Calculated properties

1. ruthenium (space group P6_3/mmc, no. 194), H_i center, most stable site, H next to 6 Ru: r²SCAN shortest hydrogen-ruthenium distance 1.93 Å, distance from H to the nearest ideal Ru lattice site 1.89 Å
2. ruthenium monosilicide (space group Pm-3m, no. 221), H_i center, most stable site, H next to 2 Ru and 2 Si: r²SCAN shortest hydrogen-ruthenium distance 1.68 Å, shortest hydrogen-silicon distance 1.82 Å, distance from H to the nearest ideal Ru lattice site 1.61 Å
3. H occupying an interstitial site at the CsCl-type RuAl Σ5 (310)/[001] symmetric tilt grain boundary, 3.55 solute atoms per nm²: r²SCAN minimum H-Ru internuclear distance 1.85 Å, Bader charge q_B of the H impurity -0.26 e, expansion normal to the boundary relative to the clean boundary 0.11 Å
4. RuTi (space group Pm-3m), H trapped at a vacancy of Ru, H next to 1 Ru and 4 Ti: r²SCAN shortest hydrogen-ruthenium distance 1.73 Å, shortest hydrogen-titanium distance 2.16 Å, off-centre distance of hydrogen from the closest ideal ruthenium site (vacated) 1.35 Å